DFT-r2SCAN run on amorphous In-Zn oxide (In:Zn = 1:3), Zn atom (bonded to 4 O; 3.81 Å from the defect) at an O vacancy holding one H (charge +1; as H on metal; the missing O was bonded to 1 In and 3 Zn; nearest metals Zn at 1.9 Å, In at 2.1 Å, Zn at 2.3 Å, Zn at 2.8 Å and Zn at 3.2 Å) (remark: such values missed their lab check; a learned potential made the glass) finished: quadrupole coupling C_Q of ⁶⁷Zn = 51.0 MHz, field-gradient asymmetry η = 0.18
HSE06 on r2SCAN geometries run on amorphous In-Ga-Zn oxide (In:Ga:Zn = 5:1:6), Zn atom (bonded to 4 O; 3.92 Å from the defect) at an O vacancy holding one H (charge -1; as H on metal; the missing O was bonded to 1 In, 1 Ga and 1 Zn; nearest metals In at 1.7 Å, In at 2.0 Å, In at 2.3 Å, Zn at 2.3 Å and Zn at 3.7 Å) (remark: such values missed their lab check; a learned potential made the glass; the structure isn't a minimum in HSE06; metals trap two of the electrons, and in HSE06 such forms are almost never as stable as charge +1) finished: quadrupole coupling C_Q of ⁶⁷Zn = -19.2 MHz
DFT-r2SCAN run on amorphous InGaZnO4 with a low mass density of 4.75 g cm⁻³, Zn atom (bonded to 4 O at 1.91 to 2.32 Å), non-defective cell, melt-quench realization 3 (remark: such values missed their lab check; a learned potential made the glass) finished: quadrupole coupling C_Q of ⁶⁷Zn = 34.8 MHz, field-gradient asymmetry η = 0.51
HSE06 on r2SCAN geometries run on amorphous In-Ga-Zn-O (In:Ga:Zn = 4:1:1), Zn atom (bonded to 3 O; to 4 O without the defect; 2.27 Å from the defect) at an O vacancy (charge 0; the missing O was bonded to 3 In and 1 Zn; nearest metals In at 1.7 Å, In at 2.1 Å, Zn at 2.3 Å, In at 2.4 Å and Zn at 3.3 Å) (remark: such values missed their lab check; a learned potential made the glass; it may ionize in a larger cell) finished: quadrupole coupling C_Q of ⁶⁷Zn = 39.5 MHz
HSE06 on r2SCAN geometries run on amorphous In-Ga-Zn-O (In:Ga:Zn = 1:1:2), Zn atom (bonded to 4 O; 3.42 Å from the defect) at an O vacancy (charge +2; the missing O was bonded to 2 In and 2 Zn; nearest metals Zn at 2.1 Å, In at 2.1 Å, In at 2.5 Å, Zn at 2.7 Å and Zn at 3.3 Å) (remark: such values missed their lab check; a learned potential made the glass) finished: quadrupole coupling C_Q of ⁶⁷Zn = 28.8 MHz
LAK on r2SCAN geometries run on amorphous In-Ga-Zn-O (In:Ga:Zn = 5:1:3), Zn atom (bonded to 4 O at 1.92 to 2.13 Å), non-defective cell, melt-quench realization 2 (remark: such values missed their lab check; a learned potential made the glass) finished: quadrupole coupling C_Q of ⁶⁷Zn = 22.4 MHz
DFT-r2SCAN run on amorphous In-Ga-Zn-O (In:Ga:Zn = 2:2:1), Zn atom (bonded to 4 O; 2.60 Å from the defect) at interstitial H (charge +1; as a hydroxyl; nearest metals Ga at 2.4 Å, In at 2.5 Å, Ga at 2.5 Å, Zn at 2.6 Å and Ga at 2.9 Å) (remark: such values missed their lab check; a learned potential made the glass) finished: quadrupole coupling C_Q of ⁶⁷Zn = 14.8 MHz, field-gradient asymmetry η = 0.58
HSE06 on r2SCAN geometries run on a-InZnO (In:Zn = 1:1), Zn atom (neighbours O at 1.97, 2.00 and 2.07 Å; H at 1.65 Å; nearest metal Zn at 2.67 Å; 1.65 Å from the defect) at interstitial H (charge -1; as H on metal; nearest metals Zn at 1.6 Å, In at 1.9 Å, Zn at 2.4 Å, Zn at 2.7 Å and In at 2.8 Å) (remark: such values missed their lab check; a learned potential made the glass; usually not the lowest form at this charge) finished: quadrupole coupling C_Q of ⁶⁷Zn = 35.3 MHz, field-gradient asymmetry η = 0.38